the gas-phase dissociative ionization e⁻ + ZrCl4(PH3) → ZrCl3(PH3) + Cl⁺ + 2 e⁻ by B2GP-PLYP-D3(BJ)//ωB97X-D3(BJ) (remark: not checked against measurements) -> thermochemical threshold energy at 0 K 17.66 eV
reaction SnCl4(g) + e⁻ → SnCl3⁺(g) + Cl(g) + 2e⁻ by CCSD(T)//ωB97X-D3(BJ) (remark: not checked against measurements) -> thermochemical threshold energy at 0 K 12.23 eV
gas-phase dissociative electron attachment e⁻ + BMeF2 → BMeF + F⁻ by B2GP-PLYP-D3(BJ)//ωB97X-D3(BJ) (remark: not checked against measurements) -> thermochemical threshold energy at 0 K 3.99 eV
Cl⁻ + PHCl⁺ ion-pair channel of gas-phase PHCl2 under electron impact by r2SCAN-D4//ωB97X-D3(BJ) (remark: not checked against measurements) -> thermochemical threshold energy at 0 K 8.98 eV
gas-phase ion-pair process e⁻ + RhCl(NH2) → RhCl⁺ + NH2⁻ + e⁻ by ωB97M-V//ωB97X-D3(BJ) (remark: not checked against measurements; a ground state's spin is unsure) -> thermochemical threshold energy at 0 K 10.72 eV
gas-phase dissociative electron attachment e⁻ + 1,3,5-C6H3F3 → C6H2F3 (SMILES Fc1[c]c(F)cc(F)c1) + H⁻, parent molecule: 1,3,5-trifluorobenzene by CCSD(T)//ωB97X-D3(BJ) (remark: not checked against measurements) -> thermochemical threshold energy at 0 K 4.35 eV
the gas-phase dissociative ionization e⁻ + SnCl(NMe2) → SnCl + NMe2⁺ + 2 e⁻ by ωB97M-V//ωB97X-D3(BJ) (remark: not checked against measurements; a ground state's spin is unsure; the ion is taken intact, though it has a lower isomer) -> thermochemical threshold energy at 0 K 11.54 eV
dissociative ionization of gaseous BCl2(NCO) into BCl(NCO) + Cl⁺ + 2 e⁻ by electron impact by ωB97M-V//ωB97X-D3(BJ) (remark: not checked against measurements) -> thermochemical threshold energy at 0 K 18.15 eV